Relaxed structures from a DFT study of Co substituting for Ni at the coincidence interface of NiAl(110) with O-terminated α-quartz SiO2(0001)

They can include metastable forms and reference structures, such as a clean host or a free molecule. Learned potentials proposed many of the starting structures, and made any amorphous part.

A periodic cell (Al92CoNi91O96Si40, net moment 1.8 μB), relaxed in r2SCAN with the first 54 atoms held:
320
Lattice="8.5906 0 0 0 20.2483 0 -0.2055 -1.1179 22.9978" pbc="T T T"
Al 0.323 1.729 0.011
Al 5.979 9.548 0.025
Al 0.394 13.598 -0.001
Ni 4.376 11.595 0.145
Ni 4.623 15.631 0.084
Ni 7.573 15.771 0.084
Al 6.074 5.73 0.183
Ni 1.766 19.882 0.2
Ni 4.412 19.917 0.238
Ni 7.407 20.069 0.189
Ni 7.306 3.6 0.286
Ni 2.131 4.267 0.263
Ni 1.568 7.398 0.301
Ni 7.726 11.599 0.334
Ni 4.506 3.777 0.377
Ni 7.671 7.635 0.387
Ni 3.167 9.546 0.438
Ni 1.755 11.624 0.533
O 2.204 10.683 20.132
Si 1.721 12.199 20.113
Si 6.151 -0.818 20.418
Si 1.805 7.101 20.401
Si 5.924 9.851 20.381
Si 6.051 14.707 20.443
Si 1.688 17.089 20.406
Si 5.831 4.633 20.533
Si 1.35 2.234 20.606
O 5.475 0.411 21.19
O 1.165 8.38 21.202
O 6.087 8.532 21.294
O 2.344 15.921 21.348
O 1.01 3.581 21.419
O 5.422 11.062 21.354
O 6.557 13.489 21.383
O 5.229 15.69 21.448
O 6.41 18.176 21.432
O 2.326 6.003 21.451
Al 2.36 9.73 21.535
O 0.728 17.831 21.503
O 6.87 3.853 21.569
O 1.46 12.817 21.64
O 1.416 0.973 21.668
O 4.889 5.296 21.715
Al -0.101 4.444 22.546
Al 3.287 5 22.596
Al 5.874 12.322 22.563
Al 5.809 16.915 22.613
Al 5.644 0.659 22.918
Al 0.334 8.46 22.94
Al 3.006 16.685 22.894
Al 0.069 16.781 22.876
Al 2.833 0.674 22.972
Al 2.891 12.56 22.989
Ni 1.487 14.754 22.977
Ni 4.697 13.742 1.826
Ni 4.656 17.798 1.842
Ni 7.373 17.82 1.78
Ni 7.422 13.745 1.923
Al 3.172 15.755 1.949
Ni 1.732 17.775 1.911
Ni 7.417 1.66 1.994
Al 0.361 3.666 2.023
Al 0.322 15.747 1.979
Al 6.054 15.771 1.986
Al 0.266 19.827 2.041
Ni 1.721 1.566 2.052
Ni 4.561 1.619 2.058
Ni 4.491 5.682 2.064
Ni 7.554 5.665 2.066
Al 3.193 7.746 2.06
Al 6.004 7.661 2.083
Ni 7.477 9.674 2.056
Al 6.044 11.722 2.07
Ni 1.753 13.718 2.1
Al 3.122 19.819 2.117
Al 5.998 19.87 2.053
Al 3.113 3.606 2.244
Al 5.998 3.676 2.196
Ni 1.76 5.712 2.18
Ni 4.717 9.722 2.191
Al 0.37 7.717 2.266
Ni 1.69 9.739 2.315
Al 0.28 11.735 2.32
Al 3.266 11.707 2.253
Al 0.264 17.787 3.941
Ni 1.75 15.77 3.972
Ni 4.613 15.794 3.999
Ni 7.44 15.779 4.021
Al 3.18 17.79 3.956
Al 6.027 17.807 3.974
Ni 4.593 19.823 4.05
Ni 7.444 19.828 4.046
Al 0.275 1.612 4.059
Al 3.138 1.602 4.113
Al 6.024 1.618 4.084
Ni 7.49 3.64 4.094
Al 0.311 5.669 4.142
Al 6.03 5.661 4.103
Ni 4.604 7.674 4.084
Ni 7.437 7.67 4.109
Al 0.286 13.777 4.117
Al 3.213 13.771 4.091
Al 6.021 13.774 4.057
Ni 1.686 19.825 4.06
Ni 1.678 3.636 4.16
Ni 4.583 3.639 4.156
Al 3.156 5.672 4.16
Ni 1.79 7.707 4.172
Al 0.279 9.727 4.217
Al 3.208 9.721 4.203
Al 6.061 9.713 4.162
Ni 1.768 11.742 4.241
Ni 4.658 11.736 4.219
Ni 7.413 11.772 4.22
Ni 1.728 17.836 5.918
Ni 4.567 17.839 6.032
Ni 7.453 17.796 6.018
Ni 1.672 1.623 6.127
Ni 7.471 1.625 6.117
Ni 4.595 1.658 6.108
Al 3.112 3.658 6.148
Ni 4.601 5.654 6.147
Ni 7.483 5.688 6.144
Al 6.024 7.694 6.132
Al 0.343 15.789 6.053
Al 3.136 15.799 6.068
Al 6.008 15.803 6.081
Al 0.273 19.84 6.065
Al 6.024 19.846 6.06
Al 3.135 19.861 6.065
Al 0.296 3.672 6.181
Al 6.059 3.654 6.15
Ni 1.707 5.71 6.181
Al 0.301 7.724 6.161
Al 3.191 7.71 6.156
Ni 4.629 9.731 6.224
Ni 7.453 9.735 6.18
Ni 1.734 9.76 6.221
Al 0.283 11.769 6.246
Al 3.196 11.76 6.224
Ni 1.758 13.758 6.151
Ni 4.606 13.784 6.176
Ni 7.442 13.798 6.182
Al 6.044 11.784 6.25
Ni 7.576 15.826 8.039
Al 0.354 17.826 7.953
Al 5.983 17.818 8.044
Al 3.093 17.862 8.018
Ni 4.565 19.852 8.033
Ni 1.669 -0.356 8.126
Al 3.125 1.641 8.065
Al 6.04 1.594 8.088
Ni 4.535 3.663 8.112
Al 3.151 5.695 8.141
Al 6.072 5.686 8.104
Ni 1.782 7.741 8.132
Ni 7.428 7.736 8.132
Ni 4.458 15.843 8.104
Ni 7.471 19.851 8.086
Al 0.271 1.646 8.154
Ni 7.532 3.687 8.214
Al 0.273 5.749 8.226
Ni 4.596 7.711 8.157
Al 0.277 9.747 8.207
Al 3.18 9.736 8.195
Al 6.06 9.754 8.178
Al 0.338 13.785 8.158
Al 3.195 13.773 8.211
Ni 1.707 3.695 8.266
Ni 1.776 11.777 8.268
Ni 4.621 11.757 8.271
Al 5.951 13.894 8.276
Ni 1.756 15.765 8.296
Ni 7.382 11.835 8.369
Ni 7.511 17.928 9.803
Ni 4.577 1.672 9.921
Ni 6.074 15.936 9.868
Ni 1.752 1.684 10
Ni 7.402 1.735 10.04
Al 5.971 3.665 10.044
Ni 1.763 5.7 10.025
Ni 4.657 5.751 9.96
Ni 4.659 9.696 10.03
Ni 7.494 13.867 9.983
Ni 1.65 17.915 9.982
Co 4.484 17.869 9.992
Ni 5.939 -0.416 10.143
Ni 7.389 5.649 10.146
Ni 0.315 7.676 10.059
Ni 7.436 9.65 10.101
Ni 1.712 9.753 10.059
Ni 1.749 13.699 10.109
Al 3.177 -0.321 10.155
Al 6.07 7.713 10.228
Al 0.286 11.786 10.338
Al 3.203 15.823 10.346
Al 0.212 15.967 10.302
Al 0.098 -0.287 10.376
Al 3.127 7.722 10.421
Al 3.236 11.669 10.35
Al 3.235 3.722 10.47
Al 0.374 3.651 10.62
Al 6.021 11.783 10.574
O 4.543 12.409 11.626
O 7.609 11.315 11.706
O 3.113 14.6 11.694
Al 6.216 17.863 11.721
Al 5.606 1.071 11.974
O 0.036 15.34 11.959
O 3.637 4.145 12.248
Al 0.925 8.025 12.217
O 4.553 17.43 12.222
Al 1.321 18.427 12.229
O 0.203 -0.408 12.323
O 0.639 4.196 12.332
Al 5.259 5.388 12.284
O 7.065 5.602 12.307
O 2.752 7.967 12.299
Si 3.915 13.556 12.667
O 7.082 1.528 12.78
O 2.7 19.197 12.963
O 4.426 1.701 13.087
O 0.44 9.425 13.091
O 7.114 17.315 13.087
Si 8.337 5.192 13.197
O 4.964 6.834 13.162
Si 8.131 10.731 13.183
Si 8.158 16.13 13.259
Si 8.235 0.663 13.446
Si 3.973 18.355 13.414
Si 4.006 3.159 13.494
Si 3.813 7.829 13.546
O 5.096 14.328 13.491
O 0.957 17.133 13.643
O 0.618 6.612 13.704
O 2.941 12.74 13.714
O 0.399 11.957 13.82
O 5.212 19.346 13.812
O 5.297 4.158 13.931
O 0.804 1.644 13.981
O 4.419 9.264 13.989
O 6.798 10.408 14.014
O 7.579 15.069 14.346
O 7.783 4.603 14.616
O 7.622 -0.206 14.69
O 2.933 3.087 14.691
Si 1.753 12.166 14.69
O 3.441 17.432 14.661
O 2.975 7.194 14.776
Si 6.084 14.555 14.777
Si 5.707 9.634 14.897
Si 1.88 17.261 15.049
Si 6.128 -0.634 15.137
Si 1.749 2.098 15.196
Si 6.303 4.384 15.225
Si 1.447 6.941 15.171
O 2.04 10.748 15.443
O 6.186 13.13 15.52
O 6.295 8.279 15.572
O 1.585 15.868 15.736
O 5.498 15.659 15.809
O 2.287 0.749 15.886
O 0.928 8.31 15.854
O 1.494 13.25 15.858
O 1.349 18.503 15.912
O 5.424 0.558 15.959
O 5.809 5.685 16.03
O 6.142 18.265 15.987
O 6.216 3.075 16.128
O 1.401 5.657 16.13
O 5.282 10.664 16.055
O 0.976 2.987 16.307
Si 1.545 9.663 16.555
Si 6.05 7.145 16.696
Si 5.712 12.091 16.665
Si 1.548 14.6 16.721
Si 1.78 -0.463 16.816
Si 5.777 16.919 16.789
Si 5.687 1.79 16.955
Si 1.245 4.364 17.103
O 2.828 9.257 17.442
O 4.39 12.611 17.418
O 0.368 10.267 17.486
O 7.387 7.038 17.609
O 4.765 7.499 17.596
O 0.209 14.69 17.621
O 2.893 14.712 17.604
O 3.038 -0.863 17.724
O 0.5 -0.006 17.679
O 4.289 2.171 17.674
O 6.932 11.938 17.692
O 7.091 16.677 17.696
O 4.43 17.136 17.671
O 6.82 1.374 18.006
O 2.595 4.202 18.016
O -0.1 4.624 17.973
Si 3.865 8.544 18.445
Si 3.848 13.722 18.445
Si 8.054 11.136 18.515
Si 8.166 15.851 18.556
Si 3.893 18.351 18.609
Si 8.088 0.701 18.727
Si 7.955 5.98 18.688
Si 3.616 3.16 18.754
O 0.829 16.727 19.084
O 4.816 9.603 19.203
O 0.367 12.275 19.243
O 5.121 14.409 19.152
O 5.221 19.052 19.157
O 0.651 6.577 19.427
O 0.234 1.913 19.498
O 4.858 3.89 19.502
O 3.053 7.687 19.559
O 7.33 10.207 19.624
O 2.922 13.112 19.592
O 6.748 5.654 19.706
O 7.598 -0.407 19.787
O 2.961 17.919 19.849
O 2.785 2.337 19.863
O 7.431 15.322 19.878

A periodic cell (Al92CoNi91O96Si40, net moment 1.7 μB), relaxed in r2SCAN with the first 54 atoms held:
320
Lattice="8.5906 0 0 0 20.2483 0 -0.2055 -1.1179 22.9978" pbc="T T T"
Al 0.323 1.729 0.011
Al 5.979 9.548 0.025
Al 0.394 13.598 -0.001
Ni 4.376 11.595 0.145
Ni 4.623 15.631 0.084
Ni 7.573 15.771 0.084
Al 6.074 5.73 0.183
Ni 1.766 19.882 0.2
Ni 4.412 19.917 0.238
Ni 7.407 20.069 0.189
Ni 7.306 3.6 0.286
Ni 2.131 4.267 0.263
Ni 1.568 7.398 0.301
Ni 7.726 11.599 0.334
Ni 4.506 3.777 0.377
Ni 7.671 7.635 0.387
Ni 3.167 9.546 0.438
Ni 1.755 11.624 0.533
O 2.204 10.683 20.132
Si 1.721 12.199 20.113
Si 6.151 -0.818 20.418
Si 1.805 7.101 20.401
Si 5.924 9.851 20.381
Si 6.051 14.707 20.443
Si 1.688 17.089 20.406
Si 5.831 4.633 20.533
Si 1.35 2.234 20.606
O 5.475 0.411 21.19
O 1.165 8.38 21.202
O 6.087 8.532 21.294
O 2.344 15.921 21.348
O 1.01 3.581 21.419
O 5.422 11.062 21.354
O 6.557 13.489 21.383
O 5.229 15.69 21.448
O 6.41 18.176 21.432
O 2.326 6.003 21.451
Al 2.36 9.73 21.535
O 0.728 17.831 21.503
O 6.87 3.853 21.569
O 1.46 12.817 21.64
O 1.416 0.973 21.668
O 4.889 5.296 21.715
Al -0.101 4.444 22.546
Al 3.287 5 22.596
Al 5.874 12.322 22.563
Al 5.809 16.915 22.613
Al 5.644 0.659 22.918
Al 0.334 8.46 22.94
Al 3.006 16.685 22.894
Al 0.069 16.781 22.876
Al 2.833 0.674 22.972
Al 2.891 12.56 22.989
Ni 1.487 14.754 22.977
Ni 4.698 13.734 1.825
Ni 4.661 17.792 1.837
Ni 7.375 17.814 1.771
Ni 7.425 13.741 1.917
Al 3.174 15.747 1.942
Ni 1.737 17.771 1.904
Ni 7.423 1.651 2.007
Al 0.363 3.657 2.035
Al 0.328 15.738 1.969
Al 6.057 15.763 1.977
Al 0.269 19.824 2.047
Ni 1.721 1.561 2.065
Ni 4.568 1.61 2.075
Ni 4.498 5.674 2.067
Ni 7.556 5.654 2.067
Al 3.199 7.736 2.054
Al 6.009 7.651 2.084
Ni 7.48 9.665 2.054
Al 6.047 11.713 2.068
Ni 1.757 13.708 2.098
Al 3.125 19.817 2.123
Al 6.003 19.865 2.062
Al 6.003 3.663 2.203
Ni 1.768 5.704 2.184
Ni 4.723 9.711 2.189
Al 3.269 11.691 2.249
Al 3.117 3.596 2.252
Al 0.371 7.701 2.266
Ni 1.69 9.723 2.309
Al 0.282 11.721 2.318
Al 0.27 17.773 3.919
Al 3.186 17.776 3.942
Al 6.033 13.752 4.047
Ni 1.751 15.752 3.956
Ni 4.621 15.776 3.982
Ni 7.455 15.758 4
Al 6.038 17.794 3.964
Al 0.282 1.598 4.092
Al 3.142 1.586 4.137
Al 6.037 1.599 4.11
Ni 7.494 3.623 4.117
Al 0.315 5.648 4.145
Al 6.036 5.639 4.11
Ni 7.441 7.649 4.107
Ni 4.61 7.657 4.08
Al 0.294 13.755 4.11
Al 3.22 13.75 4.078
Ni 1.688 19.815 4.077
Ni 4.6 19.809 4.065
Ni 7.459 19.816 4.067
Ni 1.683 3.619 4.179
Ni 4.595 3.615 4.17
Al 3.167 5.647 4.166
Ni 1.799 7.686 4.165
Al 0.285 9.703 4.213
Al 3.213 9.7 4.196
Al 6.068 9.691 4.16
Ni 1.773 11.72 4.237
Ni 4.665 11.716 4.214
Ni 7.422 11.745 4.223
Ni 1.722 17.803 5.888
Al 0.355 15.757 6.042
Al 3.139 15.767 6.035
Al 6.033 15.769 6.048
Ni 4.572 17.806 6.002
Ni 7.49 17.768 5.982
Ni 4.61 1.619 6.14
Al 3.197 7.673 6.148
Al 6.031 7.658 6.13
Ni 1.768 13.726 6.145
Al 0.294 19.819 6.113
Al 3.138 19.833 6.082
Al 6.035 19.819 6.081
Ni 1.682 1.593 6.181
Ni 7.483 1.592 6.179
Al 0.304 3.634 6.215
Al 3.126 3.62 6.166
Al 6.072 3.614 6.183
Ni 4.617 5.615 6.157
Ni 1.717 5.675 6.177
Ni 7.49 5.652 6.152
Al 0.313 7.688 6.155
Ni 1.745 9.725 6.21
Ni 4.634 9.694 6.215
Ni 7.463 9.697 6.182
Al 0.296 11.732 6.241
Al 3.207 11.727 6.215
Al 6.05 11.748 6.242
Ni 4.612 13.756 6.154
Ni 7.462 13.758 6.174
Ni 4.486 15.807 8.032
Ni 7.59 15.776 8.026
Al 0.355 17.789 7.957
Al 3.082 17.812 7.96
Al 6.035 17.774 7.965
Al 3.155 1.591 8.104
Ni 4.542 3.615 8.14
Al 6.089 5.642 8.13
Al 3.162 5.651 8.136
Ni 1.794 7.7 8.128
Ni 4.598 7.671 8.145
Ni 7.438 7.687 8.113
Ni 4.555 19.801 8.057
Ni 7.47 19.809 8.134
Ni 1.72 -0.397 8.226
Al 6.042 1.547 8.152
Al 0.287 1.595 8.241
Al 0.3 5.699 8.226
Al 0.289 9.703 8.201
Al 3.183 9.697 8.183
Al 6.069 9.713 8.171
Al 0.364 13.745 8.154
Al 3.215 13.74 8.197
Al 5.962 13.846 8.24
Ni 1.73 3.635 8.297
Ni 7.555 3.633 8.275
Ni 1.792 11.743 8.258
Ni 4.629 11.718 8.263
Ni 7.398 11.789 8.346
Ni 1.781 15.723 8.287
Ni 6.077 15.855 9.846
Ni 4.552 17.771 9.764
Ni 7.472 17.847 9.797
Ni 7.496 13.825 9.948
Ni 4.566 1.604 9.997
Ni 1.798 5.657 10.031
Ni 4.647 5.717 9.968
Ni 4.654 9.677 10.014
Ni 1.681 17.827 9.957
Ni 1.843 1.597 10.056
Ni 7.372 1.666 10.137
Al 5.973 3.633 10.067
Ni 0.315 7.636 10.057
Ni 7.451 9.624 10.092
Ni 1.723 9.727 10.053
Ni 1.79 13.671 10.107
Co 7.446 5.718 10.238
Al 6.037 7.712 10.205
Ni 5.924 19.746 10.173
Al 0.125 -0.368 10.347
Al 3.248 11.642 10.346
Al 0.302 11.768 10.324
Al 0.242 15.883 10.315
Al 3.3 -0.485 10.428
Al 3.128 7.694 10.416
Al 3.29 15.831 10.357
Al 3.255 3.684 10.503
Al 0.412 3.593 10.609
Al 6.036 11.757 10.558
O 4.565 12.364 11.622
O 7.628 11.291 11.688
O 3.151 14.555 11.653
Al 6.005 17.526 11.663
O 0.186 15.35 12.017
Al 5.544 0.909 12.084
Al 0.929 8.005 12.21
Al 1.361 18.376 12.181
O 0.31 -0.417 12.313
O 3.642 4.146 12.281
O 0.66 4.155 12.329
Al 5.252 5.38 12.286
O 7.074 5.517 12.303
O 2.758 7.948 12.297
Si 3.941 13.525 12.65
O 2.905 19.214 12.555
O 7.108 1.458 12.663
O 4.603 17.178 12.677
O 7.224 17.384 12.901
O 0.454 9.41 13.087
O 4.45 1.72 13.162
Si 8.361 5.149 13.197
O 4.999 6.846 13.151
Si 8.146 10.718 13.169
Si 8.204 16.187 13.237
Si 8.276 0.658 13.392
Si 4.019 18.432 13.441
Si 4.012 3.176 13.536
Si 3.827 7.819 13.539
O 5.125 14.286 13.475
O 0.622 6.587 13.696
O 2.954 12.725 13.697
O 0.987 17.238 13.679
O 5.237 19.509 13.738
O 0.405 11.949 13.81
O 0.796 1.687 13.945
O 5.294 4.18 13.969
O 4.414 9.258 13.996
O 6.803 10.399 13.987
O 7.562 15.184 14.345
O 7.8 4.576 14.62
O 7.654 -0.172 14.658
O 2.925 3.088 14.722
Si 1.759 12.178 14.678
O 2.991 7.159 14.76
Si 6.085 14.597 14.762
O 3.297 17.921 14.805
Si 5.707 9.654 14.887
Si 6.157 -0.588 15.1
Si 1.817 17.381 15.133
Si 1.73 2.092 15.191
Si 6.321 4.398 15.244
Si 1.459 6.928 15.159
O 2.037 10.77 15.454
O 6.24 13.195 15.541
O 6.298 8.317 15.594
O 1.718 15.904 15.688
O 2.224 0.692 15.825
O 0.953 8.307 15.835
O 1.504 13.294 15.82
O 5.442 15.695 15.772
O 6.131 18.262 15.867
O 5.467 0.566 15.981
O 5.851 5.711 16.036
O 5.283 10.722 16.01
O 1.401 5.646 16.119
O 1.15 18.478 16.092
O 6.226 3.091 16.151
O 0.975 2.968 16.327
Si 1.549 9.665 16.55
Si 5.73 12.131 16.649
Si 6.063 7.173 16.708
Si 1.571 14.643 16.686
Si 5.755 16.957 16.742
Si 1.71 -0.44 16.857
Si 5.673 1.814 16.973
Si 1.236 4.362 17.102
O 2.835 9.263 17.435
O 4.4 12.648 17.395
O 0.365 10.254 17.485
O 0.203 14.774 17.539
O 4.25 2.195 17.639
O 7.395 7.072 17.629
O 4.765 7.5 17.598
O 2.88 14.727 17.622
O 4.408 17.206 17.613
O 0.465 0.117 17.695
O 6.934 11.934 17.686
O 7.058 16.719 17.671
O 2.985 -0.817 17.754
O 2.577 4.22 18.03
O -0.118 4.637 17.954
O 6.754 1.421 18.082
Si 3.864 8.547 18.445
Si 3.844 13.731 18.444
Si 8.056 11.133 18.51
Si 8.147 15.888 18.524
Si 3.875 18.385 18.599
Si 3.602 3.17 18.75
Si 7.952 5.988 18.689
Si 8.043 0.755 18.766
O 0.809 16.747 19.087
O 4.816 9.605 19.201
O 0.373 12.278 19.23
O 5.108 14.419 19.159
O 5.212 19.065 19.154
O 0.651 6.564 19.434
O 0.185 1.958 19.542
O 4.85 3.883 19.506
O 3.048 7.689 19.554
O 7.33 10.211 19.625
O 2.928 13.1 19.586
O 6.739 5.653 19.697
O 7.595 -0.402 19.789
O 2.77 2.321 19.839
O 7.419 15.313 19.833
O 2.963 17.907 19.837

A periodic cell (Al92CoNi91O96Si40, net moment 1.4 μB), relaxed in r2SCAN with the first 54 atoms held:
320
Lattice="8.5906 0 0 0 20.2483 0 -0.2055 -1.1179 22.9978" pbc="T T T"
Al 0.323 1.729 0.011
Al 5.979 9.548 0.025
Al 0.394 13.598 -0.001
Ni 4.376 11.595 0.145
Ni 4.623 15.631 0.084
Ni 7.573 15.771 0.084
Al 6.074 5.73 0.183
Ni 1.766 19.882 0.2
Ni 4.412 19.917 0.238
Ni 7.407 20.069 0.189
Ni 7.306 3.6 0.286
Ni 2.131 4.267 0.263
Ni 1.568 7.398 0.301
Ni 7.726 11.599 0.334
Ni 4.506 3.777 0.377
Ni 7.671 7.635 0.387
Ni 3.167 9.546 0.438
Ni 1.755 11.624 0.533
O 2.204 10.683 20.132
Si 1.721 12.199 20.113
Si 6.151 -0.818 20.418
Si 1.805 7.101 20.401
Si 5.924 9.851 20.381
Si 6.051 14.707 20.443
Si 1.688 17.089 20.406
Si 5.831 4.633 20.533
Si 1.35 2.234 20.606
O 5.475 0.411 21.19
O 1.165 8.38 21.202
O 6.087 8.532 21.294
O 2.344 15.921 21.348
O 1.01 3.581 21.419
O 5.422 11.062 21.354
O 6.557 13.489 21.383
O 5.229 15.69 21.448
O 6.41 18.176 21.432
O 2.326 6.003 21.451
Al 2.36 9.73 21.535
O 0.728 17.831 21.503
O 6.87 3.853 21.569
O 1.46 12.817 21.64
O 1.416 0.973 21.668
O 4.889 5.296 21.715
Al -0.101 4.444 22.546
Al 3.287 5 22.596
Al 5.874 12.322 22.563
Al 5.809 16.915 22.613
Al 5.644 0.659 22.918
Al 0.334 8.46 22.94
Al 3.006 16.685 22.894
Al 0.069 16.781 22.876
Al 2.833 0.674 22.972
Al 2.891 12.56 22.989
Ni 1.487 14.754 22.977
Ni 4.699 13.733 1.823
Ni 4.661 17.789 1.837
Ni 7.375 17.813 1.77
Ni 7.426 13.737 1.92
Al 3.174 15.745 1.941
Ni 1.737 17.769 1.904
Ni 7.423 1.649 2.008
Al 0.363 3.654 2.034
Al 0.328 15.735 1.97
Al 6.059 15.76 1.976
Al 0.269 19.821 2.047
Ni 1.721 1.558 2.065
Ni 4.567 1.607 2.077
Ni 4.497 5.672 2.066
Ni 7.556 5.652 2.066
Al 6.008 7.649 2.085
Al 3.2 7.735 2.056
Ni 7.48 9.663 2.058
Al 6.047 11.71 2.068
Ni 1.757 13.706 2.097
Al 3.125 19.812 2.124
Al 6.002 19.862 2.063
Al 6.001 3.659 2.203
Ni 1.768 5.701 2.183
Ni 4.722 9.71 2.193
Al 3.117 3.591 2.251
Al 0.372 7.699 2.266
Ni 1.692 9.722 2.312
Al 0.284 11.717 2.318
Al 3.27 11.688 2.25
Al 0.271 17.767 3.919
Al 3.185 17.769 3.942
Al 6.033 13.746 4.045
Ni 1.755 15.746 3.959
Ni 4.621 15.769 3.975
Ni 7.453 15.751 4.005
Al 6.039 17.787 3.962
Al 0.281 1.591 4.093
Al 3.142 1.579 4.138
Al 6.035 1.593 4.111
Ni 7.495 3.617 4.112
Al 0.318 5.643 4.143
Al 6.035 5.635 4.108
Ni 7.443 7.646 4.107
Ni 4.609 7.65 4.083
Al 0.296 13.75 4.11
Al 3.219 13.745 4.077
Ni 1.687 19.806 4.079
Ni 4.6 19.796 4.071
Ni 7.459 19.809 4.067
Ni 1.683 3.611 4.178
Ni 4.592 3.61 4.169
Al 3.165 5.642 4.166
Ni 1.799 7.681 4.168
Al 0.288 9.699 4.217
Al 3.215 9.694 4.2
Al 6.068 9.687 4.163
Ni 1.774 11.716 4.239
Ni 4.664 11.716 4.222
Ni 7.424 11.742 4.219
Ni 1.72 17.795 5.891
Al 0.354 15.747 6.042
Al 3.145 15.755 6.04
Al 6.03 15.759 6.05
Ni 4.573 17.799 5.999
Ni 7.491 17.763 5.978
Ni 4.607 1.615 6.143
Ni 7.491 5.646 6.142
Al 6.034 7.649 6.132
Ni 1.767 13.712 6.147
Ni 4.616 13.739 6.145
Al 0.293 19.811 6.114
Al 3.137 19.825 6.084
Al 6.033 19.814 6.082
Ni 1.682 1.585 6.181
Ni 7.481 1.582 6.179
Al 0.302 3.626 6.212
Al 3.123 3.614 6.167
Al 6.071 3.605 6.176
Ni 4.612 5.606 6.154
Ni 1.714 5.665 6.181
Al 0.311 7.679 6.158
Al 3.199 7.663 6.155
Ni 1.748 9.713 6.218
Ni 4.636 9.681 6.221
Ni 7.464 9.692 6.18
Al 0.298 11.721 6.244
Al 3.207 11.714 6.22
Al 6.054 11.736 6.244
Ni 7.466 13.746 6.17
Co 4.515 15.793 8.046
Ni 7.589 15.765 8.027
Al 0.352 17.782 7.959
Al 3.092 17.793 7.962
Al 6.03 17.773 7.964
Al 3.149 1.588 8.107
Ni 4.544 3.607 8.139
Al 3.16 5.641 8.144
Al 6.085 5.628 8.11
Ni 1.789 7.687 8.131
Ni 7.444 7.677 8.127
Ni 4.549 19.8 8.06
Ni 7.468 19.8 8.134
Al 6.043 1.537 8.158
Al 0.286 1.584 8.237
Al 0.284 5.691 8.23
Ni 4.608 7.657 8.156
Al 0.291 9.698 8.201
Al 3.191 9.679 8.195
Al 6.073 9.696 8.172
Al 0.365 13.73 8.159
Al 3.224 13.735 8.2
Al 5.963 13.825 8.242
Ni 1.726 19.838 8.223
Ni 1.723 3.632 8.3
Ni 7.548 3.616 8.267
Ni 1.805 11.733 8.266
Ni 4.631 11.694 8.263
Ni 1.77 15.717 8.268
Ni 7.395 11.774 8.353
Ni 6.059 15.845 9.847
Ni 4.553 17.787 9.777
Ni 7.463 17.837 9.795
Ni 7.498 13.816 9.95
Ni 4.559 1.595 9.997
Ni 1.778 5.655 10.029
Ni 4.666 5.703 9.965
Ni 4.679 9.648 10.025
Ni 1.686 17.819 9.954
Ni 1.832 1.593 10.058
Ni 7.387 1.658 10.144
Al 5.969 3.609 10.074
Ni 7.396 5.602 10.146
Ni 0.326 7.635 10.06
Ni 7.452 9.606 10.094
Ni 1.718 9.712 10.056
Ni 1.798 13.656 10.113
Al 6.085 7.667 10.224
Ni 5.927 19.745 10.173
Al 0.129 -0.382 10.343
Al 3.257 11.618 10.35
Al 0.305 11.755 10.325
Al 3.32 15.808 10.339
Al 0.242 15.88 10.309
Al 3.292 -0.483 10.44
Al 3.139 7.679 10.418
Al 3.248 3.674 10.498
Al 0.396 3.595 10.611
Al 6.044 11.735 10.57
O 4.569 12.353 11.622
O 3.146 14.541 11.648
O 7.634 11.31 11.701
Al 6.01 17.53 11.666
O 0.179 15.344 12.009
Al 5.543 0.911 12.081
Al 0.939 8.038 12.209
Al 1.364 18.366 12.179
O 0.311 -0.428 12.311
O 3.636 4.144 12.269
O 0.648 4.189 12.314
Al 5.268 5.393 12.287
O 7.075 5.594 12.301
O 2.766 7.959 12.293
O 7.119 1.455 12.638
Si 3.943 13.518 12.646
O 2.905 19.214 12.552
O 4.604 17.18 12.675
O 7.226 17.379 12.906
O 0.468 9.435 13.098
O 4.463 1.726 13.168
Si 8.353 5.19 13.183
O 4.988 6.849 13.16
Si 8.152 10.737 13.181
Si 8.205 16.18 13.235
Si 8.281 0.658 13.381
Si 4.021 18.434 13.439
Si 4.014 3.183 13.527
Si 3.827 7.834 13.542
O 5.128 14.285 13.469
O 0.63 6.611 13.693
O 2.961 12.721 13.7
O 0.992 17.229 13.675
O 5.237 19.511 13.736
O 0.406 11.969 13.824
O 0.802 1.688 13.932
O 5.298 4.191 13.952
O 4.422 9.274 13.989
O 6.812 10.409 13.999
O 7.565 15.176 14.342
O 7.8 4.597 14.604
O 7.651 -0.16 14.652
O 2.928 3.095 14.713
Si 1.766 12.184 14.686
O 2.989 7.192 14.77
Si 6.085 14.596 14.758
O 3.298 17.923 14.802
Si 5.711 9.66 14.89
Si 6.158 -0.584 15.097
Si 1.817 17.385 15.131
Si 1.731 2.1 15.182
Si 6.324 4.406 15.231
Si 1.458 6.945 15.161
O 2.039 10.774 15.46
O 6.236 13.195 15.541
O 6.296 8.317 15.592
O 1.716 15.914 15.699
O 2.225 0.703 15.823
O 0.943 8.316 15.844
O 1.52 13.303 15.827
O 5.445 15.699 15.764
O 6.138 18.265 15.863
O 5.466 0.566 15.983
O 5.848 5.711 16.035
O 5.285 10.722 16.018
O 6.229 3.091 16.129
O 1.405 5.657 16.114
O 1.147 18.491 16.079
O 0.973 2.979 16.312
Si 1.546 9.672 16.555
Si 6.06 7.173 16.706
Si 5.726 12.135 16.652
Si 1.574 14.651 16.693
Si 5.757 16.959 16.737
Si 1.71 -0.432 16.852
Si 5.676 1.822 16.964
Si 1.237 4.37 17.093
O 2.83 9.266 17.441
O 4.394 12.653 17.392
O 0.361 10.266 17.485
O 0.204 14.773 17.542
O 4.255 2.205 17.633
O 7.39 7.074 17.629
O 4.761 7.502 17.595
O 2.881 14.738 17.632
O 4.41 17.211 17.607
O 2.983 -0.817 17.748
O 0.466 0.123 17.692
O 6.929 11.944 17.693
O 7.059 16.718 17.668
O -0.118 4.641 17.946
O 2.576 4.223 18.024
O 6.758 1.433 18.074
Si 3.863 8.548 18.445
Si 3.843 13.734 18.445
Si 8.052 11.14 18.513
Si 8.146 15.889 18.524
Si 3.874 18.387 18.595
Si 3.601 3.174 18.746
Si 7.952 5.99 18.686
Si 8.042 0.76 18.762
O 0.807 16.749 19.087
O 4.816 9.605 19.201
O 0.371 12.282 19.234
O 5.11 14.417 19.159
O 5.21 19.066 19.155
O 0.651 6.565 19.433
O 0.183 1.96 19.544
O 4.847 3.886 19.507
O 3.049 7.689 19.555
O 7.33 10.213 19.625
O 2.928 13.1 19.587
O 6.741 5.651 19.697
O 7.592 -0.399 19.783
O 2.768 2.323 19.834
O 7.418 15.316 19.834
O 2.963 17.906 19.833
